Simulation summary

Calculations on V4AlSnC2 (No. 187) with r²SCAN (remark: metallic, and in good metals electrons carry most of the heat) yield a Pugh's ratio B/G of 1.53, a longitudinal sound velocity of 7.35 km s⁻¹, a shear-wave speed cs of 4.34 km s⁻¹, an average speed of sound of 4.81 km s⁻¹, a Debye temperature TD of 616 K and a κph,min of 1.6 W/mK.
With r2SCAN+rVV10, we obtain for Cd(OH)Cl (No. 186) a Pugh's ratio B/G of 2.74, a longitudinal sound velocity of 4.04 km s⁻¹, a shear-wave speed cs of 2.00 km s⁻¹, an average speed of sound of 2.25 km s⁻¹, a Debye temperature TD of 273 K and a κph,min of 0.74 W/mK.
Calculations on Cu3InSe4 (No. 121) with r²SCAN (remark: metallic, and in good metals electrons carry most of the heat) yield a Pugh's ratio B/G of 4.16, a longitudinal sound velocity of 3.96 km s⁻¹, a shear-wave speed cs of 1.69 km s⁻¹, an average speed of sound of 1.91 km s⁻¹, a Debye temperature TD of 202 K and a κph,min of 0.52 W/mK.
Calculations on CaCrP4O12 (No. 15) with r2SCAN+U yield a Pugh's ratio B/G of 1.91, a longitudinal sound velocity of 5.09 km s⁻¹, a shear-wave speed cs of 2.82 km s⁻¹, an average speed of sound of 3.14 km s⁻¹, a Debye temperature TD of 396 K and a κph,min of 1.1 W/mK.
With r²SCAN, we obtain for ScMo6S8 (No. 148) (remark: metallic, and in good metals electrons carry most of the heat) a Pugh's ratio B/G of 2.47, a longitudinal sound velocity of 5.20 km s⁻¹, a shear-wave speed cs of 2.67 km s⁻¹, an average speed of sound of 2.99 km s⁻¹, a Debye temperature TD of 341 K and a κph,min of 0.86 W/mK.
Calculations on TiCo3B2 (No. 191) with r²SCAN (remark: metallic, and in good metals electrons carry most of the heat) yield a Pugh's ratio B/G of 1.74, a longitudinal sound velocity of 8.06 km s⁻¹, a shear-wave speed cs of 4.60 km s⁻¹, an average speed of sound of 5.11 km s⁻¹, a Debye temperature TD of 716 K and a κph,min of 2.1 W/mK.
With r²SCAN, we obtain for Ca3PdGe3 (Cmcm) (remark: metallic, and in good metals electrons carry most of the heat) a Pugh's ratio B/G of 1.66, a longitudinal sound velocity of 4.93 km s⁻¹, a shear-wave speed cs of 2.85 km s⁻¹, an average speed of sound of 3.16 km s⁻¹, a Debye temperature TD of 334 K and a κph,min of 0.74 W/mK.
With r²SCAN, we obtain for Y6CoS5 (No. 12) (remark: metallic, and in good metals electrons carry most of the heat) a Pugh's ratio B/G of 1.52, a longitudinal sound velocity of 5.64 km s⁻¹, a shear-wave speed cs of 3.34 km s⁻¹, an average speed of sound of 3.70 km s⁻¹, a Debye temperature TD of 395 K and a κph,min of 0.88 W/mK.
Calculations on Er12Re5C15 (P-62m) with r²SCAN (remark: metallic, and in good metals electrons carry most of the heat) yield a Pugh's ratio B/G of 1.82, a longitudinal sound velocity of 4.88 km s⁻¹, a shear-wave speed cs of 2.75 km s⁻¹, an average speed of sound of 3.06 km s⁻¹, a Debye temperature TD of 366 K and a κph,min of 0.94 W/mK.
Calculations on Pd2AuO4 (I41/a) with r²SCAN (remark: metallic, and in good metals electrons carry most of the heat) yield a Pugh's ratio B/G of 2.60, a longitudinal sound velocity of 4.94 km s⁻¹, a shear-wave speed cs of 2.49 km s⁻¹, an average speed of sound of 2.79 km s⁻¹, a Debye temperature TD of 362 K and a κph,min of 1.0 W/mK.
With r²SCAN, we obtain for Ca2RhCuSn4 (No. 38) (remark: metallic, and in good metals electrons carry most of the heat) a Pugh's ratio B/G of 2.19, a longitudinal sound velocity of 3.94 km s⁻¹, a shear-wave speed cs of 2.10 km s⁻¹, an average speed of sound of 2.34 km s⁻¹, a Debye temperature TD of 247 K and a κph,min of 0.57 W/mK.
Calculations on Y2Mo2Ge2C (C2/m) with r²SCAN (remark: metallic, and in good metals electrons carry most of the heat) yield a Pugh's ratio B/G of 1.88, a longitudinal sound velocity of 5.83 km s⁻¹, a shear-wave speed cs of 3.25 km s⁻¹, an average speed of sound of 3.62 km s⁻¹, a Debye temperature TD of 411 K and a κph,min of 1.0 W/mK.
With r2SCAN+rVV10, we obtain for C6H14Cl4N4 (No. 58) a Pugh's ratio B/G of 2.74, a longitudinal sound velocity of 4.77 km s⁻¹, a shear-wave speed cs of 2.36 km s⁻¹, an average speed of sound of 2.65 km s⁻¹, a Debye temperature TD of 367 K and a κph,min of 1.1 W/mK.
Calculations on Sr2ZnAs2 (P-6m2) with r2SCAN+rVV10 (remark: metallic, and in good metals electrons carry most of the heat) yield a Pugh's ratio B/G of 1.56, a longitudinal sound velocity of 4.10 km s⁻¹, a shear-wave speed cs of 2.41 km s⁻¹, an average speed of sound of 2.67 km s⁻¹, a Debye temperature TD of 264 K and a κph,min of 0.55 W/mK.
Calculations on RbInMo2O8 (No. 164) with r²SCAN yield a Pugh's ratio B/G of 1.81, a longitudinal sound velocity of 3.82 km s⁻¹, a shear-wave speed cs of 2.15 km s⁻¹, an average speed of sound of 2.39 km s⁻¹, a Debye temperature TD of 268 K and a κph,min of 0.64 W/mK.
With r2SCAN+U, we obtain for BiMnVO5 (P-1) a Pugh's ratio B/G of 1.79, a longitudinal sound velocity of 4.03 km s⁻¹, a shear-wave speed cs of 2.28 km s⁻¹, an average speed of sound of 2.53 km s⁻¹, a Debye temperature TD of 312 K and a κph,min of 0.82 W/mK.
Calculations on Ti2IrPdCu2Ga2 (No. 115) with r²SCAN (remark: metallic, and in good metals electrons carry most of the heat) yield a Pugh's ratio B/G of 5.57, a longitudinal sound velocity of 4.74 km s⁻¹, a shear-wave speed cs of 1.80 km s⁻¹, an average speed of sound of 2.04 km s⁻¹, a Debye temperature TD of 252 K and a κph,min of 0.80 W/mK.
Calculations on Ca4Rh7Bi6 (No. 229) with r²SCAN (remark: metallic, and in good metals electrons carry most of the heat) yield a Pugh's ratio B/G of 1.84, a longitudinal sound velocity of 4.11 km s⁻¹, a shear-wave speed cs of 2.31 km s⁻¹, an average speed of sound of 2.57 km s⁻¹, a Debye temperature TD of 277 K and a κph,min of 0.64 W/mK.
Calculations on Sr3CuFe2O9 (No. 164) with r2SCAN+U (remark: metallic, and in good metals electrons carry most of the heat) yield a Pugh's ratio B/G of 1.78, a longitudinal sound velocity of 6.87 km s⁻¹, a shear-wave speed cs of 3.90 km s⁻¹, an average speed of sound of 4.33 km s⁻¹, a Debye temperature TD of 575 K and a κph,min of 1.6 W/mK.
With r²SCAN, we obtain for double perovskite Sr2DySbO6 a Pugh's ratio B/G of 1.86, a longitudinal sound velocity of 6.21 km s⁻¹, a shear-wave speed cs of 3.47 km s⁻¹, an average speed of sound of 3.86 km s⁻¹, a Debye temperature TD of 477 K and a κph,min of 1.3 W/mK.
Calculations on Y2Ni3Ga (No. 194) with r²SCAN (remark: metallic, and in good metals electrons carry most of the heat) yield a Pugh's ratio B/G of 2.09, a longitudinal sound velocity of 5.09 km s⁻¹, a shear-wave speed cs of 2.75 km s⁻¹, an average speed of sound of 3.07 km s⁻¹, a Debye temperature TD of 363 K and a κph,min of 0.93 W/mK.
With r2SCAN+rVV10, we obtain for C16H14CaO8 (No. 15) a Pugh's ratio B/G of 2.32, a longitudinal sound velocity of 3.93 km s⁻¹, a shear-wave speed cs of 2.06 km s⁻¹, an average speed of sound of 2.30 km s⁻¹, a Debye temperature TD of 317 K and a κph,min of 0.96 W/mK.
Calculations on La2CrO6 (C2/c) with r²SCAN yield a Pugh's ratio B/G of 2.91, a longitudinal sound velocity of 5.36 km s⁻¹, a shear-wave speed cs of 2.60 km s⁻¹, an average speed of sound of 2.92 km s⁻¹, a Debye temperature TD of 359 K and a κph,min of 1.0 W/mK.
Calculations on BaPr2CoS5 (No. 140) with r²SCAN yield a Pugh's ratio B/G of 1.80, a longitudinal sound velocity of 4.80 km s⁻¹, a shear-wave speed cs of 2.71 km s⁻¹, an average speed of sound of 3.01 km s⁻¹, a Debye temperature TD of 312 K and a κph,min of 0.69 W/mK.